compound, symmetry, system, theory, remark, Seebeck coefficient S at T = 900 K and doping concentration 1e+18 cm⁻³ [μV K⁻¹], Seebeck coefficient S at T = 900 K and doping concentration 1e+19 cm⁻³ [μV K⁻¹], Seebeck coefficient S at T = 900 K and doping concentration 1e+20 cm⁻³ [μV K⁻¹], Seebeck coefficient S at T = 900 K and doping concentration 1e+21 cm⁻³ [μV K⁻¹]
AgAlGeS4, I-4, holes, r²SCAN + SOC, -, 797, 599, 400, 203
AgPt2S4, No. 10, holes, r²SCAN + SOC, "The undoped crystal's own electrons and holes change the coefficient by 10 μV/K or more up to 10¹⁸ per cm³ at 600 K and up to 10¹⁹ at 900 K, and the second set's often at heavier doping and lower temperature too. Those values, of which some even have their sign reversed, hang on the gap, and on giving electrons and holes the same relaxation time. r2SCAN usually makes a gap too narrow. HSE06 gives these bands a gap of 1.12 eV", -154, 111, 246, 100